According to BEEF-vdW, a neutral selenium antisite on the sulfur site in Pb7S6Se in R-3, No. 148 (28-atom supercell, referenced to the pure elements) (remark: doubtful: it includes the strain energy of another functional's geometry) has a formation enthalpy of 0.2 eV.
At the PET-OMAD-S (machine-learned potential) level, the (11-20) surface of InAl4P3Sb2 in R3m (6.2 Å film) shows an E_surf of 0.7 J/m².